DFT results

At the AM05 level, the (11-20) SnGe2Se3 surface (P3m1) (film thickness 6.0 Å) shows an electron affinity of 4.02 eV.
At the vdW-DF-cx level, Si4Ge3C (P-43m) shows a density of states within about 0.4 eV of the Fermi level of 0.099 states/eV per atom.
According to EAM (force field), the (010) ordered W0.6Mo0.4 surface (Fmmm) (film thickness 8.9 Å) has a surface energy of 2.40 J/m².
According to PET-OMat-S (machine-learned potential), the (100) FeCoB2 surface (Pmn21) (film thickness 9.0 Å) has a surface energy of 2.98 J/m².